Calculated properties

## dissociative electron attachment to gas-phase AsI3 yielding AsI2⁻ + I
PBE0-D3(BJ)//ωB97X-D3(BJ) results
remark: not checked against measurements; a ground state's spin is unsure
thermochemical threshold energy at 0 K: -0.07 eV

## gas-phase DI channel e⁻ + SiBr4 → 2e⁻ + SiBr3⁺ + Br
CCSD(T)//ωB97X-D3(BJ) results
remark: not checked against measurements
thermochemical threshold energy at 0 K: 11.32 eV

## gas-phase DI channel e⁻ + HCOF → 2e⁻ + FCO⁺ + H
r2SCAN-D4//ωB97X-D3(BJ) results
remark: not checked against measurements
thermochemical threshold energy at 0 K: 13.62 eV

## gas-phase ion-pair formation e⁻ + GeMe3(NHMe) → GeMe3⁻ + NHMe⁺ (rearranged) + e⁻
B2GP-PLYP-D3(BJ)//ωB97X-D3(BJ) results
remark: not checked against measurements
thermochemical threshold energy at 0 K: 8.30 eV

## gas-phase ion-pair formation e⁻ + GeCl3(NEt2) → GeCl3⁻ + NEt2⁺ (rearranged) + e⁻
r2SCAN-D4//ωB97X-D3(BJ) results
remark: not checked against measurements
thermochemical threshold energy at 0 K: 4.26 eV

## the gas-phase dissociative ionization e⁻ + Zr(GeH3)Cl3 → ZrCl3⁺ + GeH3 + 2 e⁻
ωB97M-V//ωB97X-D3(BJ) results
remark: not checked against measurements
thermochemical threshold energy at 0 K: 10.15 eV

## gas-phase dissociative ionization e⁻ + MoCl2(NCMe) → MoCl2⁺ + MeCN + 2 e⁻, NCMe: acetonitrile
ωB97M-V//ωB97X-D3(BJ) results
remark: not checked against measurements
thermochemical threshold energy at 0 K: 10.27 eV

## gas-phase DEA pathway from GaF(OH)2 to the fragment anion OH⁻ and its neutral counterpart GaF(OH)
ωB97M-V//ωB97X-D3(BJ) results
remark: not checked against measurements
thermochemical threshold energy at 0 K: 2.53 eV